{"formula": "non-crystalline SiO2 carrying 4.1 OH per nm² of surface", "case": "C atom (in a molecule with no bond to the surface; bonded to H and 2 C; one of 5 alike) of intact adsorbed SiPh(OMe)3, adsorbate coverage of 0.69 per nm²", "xc": "HSE06 ΔSCF on r²SCAN+rVV10 geometries", "remark": "not checked against measurements; one small patch, and a learned potential made the glass; the surface is metastable, as it has a lower form", "core-level C 1s binding-energy shift (relative to C bonded to H and 2 C in gaseous SiPh(OMe)3, 1.39 and 1.39 Å from its heavy neighbours) [eV]": -0.59}